Calculated properties

Within r²SCAN, Hf2 Sn3 W1 (R-3m, no. 166) is found to have a crystal density of 11.85 g/cm3, a ⟨dNN⟩ of 2.883 Å, a cell length a of 5.771 Å, a cell parameter along the c axis of 13.07 Å and a mean bond length between the Sn site and its 6 nearest neighbours of 2.838 Å.
Al1 Fe4 Ga3 Ge4 (I4mm, no. 107) was studied in r²SCAN, where its crystal density equals 7.347 g/cm3, its ⟨dNN⟩ equals 2.444 Å, its cell length a equals 5.590 Å, its cell parameter along the c axis equals 10.85 Å, its mean Al–neighbor distance (10 nearest neighbors) equals 2.643 Å and its mean Ga–neighbor distance (10 nearest neighbors) equals 2.659 Å.
Within r²SCAN, Al2 Ga3 In1 N6 (P1, no. 1) is found to have a crystal density of 5.491 g/cm3, a ⟨dNN⟩ of 1.920 Å, a cell length a of 5.201 Å, a unit-cell edge length b of 5.567 Å, a cell parameter along the c axis of 5.569 Å and a mean Ga–neighbor distance (4 nearest neighbors) of 1.959 Å.
Hf2 Nb1 O8 Sn1 (Cmm2, no. 35) was studied in r²SCAN, where its crystal density equals 7.801 g/cm3, its ⟨dNN⟩ equals 2.053 Å, its cell length a equals 6.795 Å, its unit-cell edge length b equals 6.833 Å, its cell parameter along the c axis equals 6.388 Å and its mean bond length between the Nb site and its 6 nearest neighbours equals 2.045 Å.
Co1 Cu7 (Fm-3m, no. 225) was studied in GGA-PBEsol (remark: not the ground state), where its crystal density equals 9.354 g/cm3, its ⟨dNN⟩ equals 2.510 Å, its cell length a equals 7.099 Å and its mean bond length between the Cu site and its 12 nearest neighbours equals 2.510 Å.
Within r²SCAN, In1 K1 Se4 Ta1 Tl1 (I222, no. 23) is found to have a crystal density of 5.642 g/cm3, a ⟨dNN⟩ of 2.721 Å, a cell length a of 7.846 Å, a unit-cell edge length b of 7.964 Å, a cell parameter along the c axis of 8.055 Å and a mean Tl–neighbor distance (4 nearest neighbors) of 3.260 Å.
Within r²SCAN, Ba1 La1 Ni1 O4 (I4mm, no. 107) is found to have a crystal density of 6.902 g/cm3, a ⟨dNN⟩ of 2.124 Å, a cell length a of 3.917 Å, a cell parameter along the c axis of 12.51 Å and a mean bond length between the Ni site and its 5 nearest neighbours of 1.954 Å.
Within r²SCAN, Ca2AgY (P4mm) is found to have a crystal density of 3.556 g/cm3, a ⟨dNN⟩ of 3.266 Å, a cell length a of 3.681 Å, a cell parameter along the c axis of 9.540 Å and a mean bond length between the Ag site and its 12 nearest neighbours of 3.331 Å.
La1 Pd1 Si1 Sn2 (I4mm, no. 107) was studied in r²SCAN, where its crystal density equals 7.381 g/cm3, its ⟨dNN⟩ equals 2.687 Å, its cell length a equals 4.689 Å, its cell parameter along the c axis equals 10.45 Å and its mean bond length between the Sn site and its 4 nearest neighbours equals 2.758 Å.
Within r²SCAN, B2 Ga1 N1 P2 (P3m1, no. 156) is found to have a crystal density of 3.932 g/cm3, a ⟨dNN⟩ of 1.834 Å, a cell length a of 3.205 Å, a cell parameter along the c axis of 7.941 Å and a first-shell ⟨d⟩ at the P site of 1.971 Å.
Within HSE, Be3 Hg1 Te4 (Amm2, no. 38) is found to have a crystal density of 6.025 g/cm3, a ⟨dNN⟩ of 2.491 Å, a cell length a of 4.132 Å, a unit-cell edge length b of 8.329 Å, a cell parameter along the c axis of 11.82 Å and a mean bond length between the Be site and its 4 nearest neighbours of 2.492 Å.
molybdenum phosphide (MoP) (P6_3/mmc, no. 194) was studied in r²SCAN, where its crystal density equals 7.297 g/cm3, its ⟨dNN⟩ equals 2.450 Å, its cell length a equals 3.237 Å, its cell parameter along the c axis equals 12.73 Å and its mean bond length between the P site and its 6 nearest neighbours equals 2.455 Å. In the lab, MoP (P-6m2) shows a density of 7.2 g/cm³ (X-ray).
Al5 Ir1 (I4/mcm, no. 140) was studied in r²SCAN, where its crystal density equals 5.456 g/cm3, its ⟨dNN⟩ equals 2.564 Å, its cell length a equals 6.420 Å, its cell parameter along the c axis equals 9.661 Å and its mean bond length between the Ir site and its 10 nearest neighbours equals 2.593 Å.
Within r²SCAN, InGa3N4 (Cm) is found to have a crystal density of 6.343 g/cm3, a ⟨dNN⟩ of 1.971 Å, a cell length a of 12.08 Å, a unit-cell edge length b of 3.272 Å, a cell parameter along the c axis of 5.689 Å and a β (conventional cell) of 117.8 degrees.
nickel diphosphide (NiP2) (Pnnm, no. 58) was studied in r²SCAN, where its crystal density equals 4.883 g/cm3, its ⟨dNN⟩ equals 2.201 Å, its cell length a equals 4.364 Å, its unit-cell edge length b equals 5.444 Å, its cell parameter along the c axis equals 3.453 Å and its minimum distance from Ni to any other atom equals 2.240 Å. In experiments on NiP2 (C2/c), the density is 4.62 g/cm³.
Au2PtIn (I4/mmm) was studied in r²SCAN, where its crystal density equals 16.58 g/cm3, its ⟨dNN⟩ equals 2.820 Å, its cell length a equals 3.988 Å, its cell parameter along the c axis equals 8.865 Å and its mean bond length between the Au site and its 12 nearest neighbours equals 2.927 Å.